First-principles data

compound  space group  system  theory  remark  result
Ga2AlSb3  I-4m2  neutral Al vacancy, under -1% of biaxial strain in the (001) plane, 30-atom cell, from the pure elements  GGA-PBEsol  doubtful  formation energy 2.08 eV
rhombohedral SnPb6S7  R-3m  phosphorus replacing sulfur (PS) (site 1 of 4), x_P = 14.3%  LAK  -  calculated widest gap near the Fermi level 0.358 eV; calculated gap between filled and empty levels 0.000 eV
Sr4Al6O13  I-43m  -  PW91  doubtful: it includes the strain energy of another functional's geometry  formation energy -3.05 eV/atom
orthorhombic ordered NiGe0.5Si0.5(100) surface  Pmn21  10.1 Å thick film  GGA-PBE  -  density of states within about 0.2 eV of the Fermi level 0.378 states/eV per atom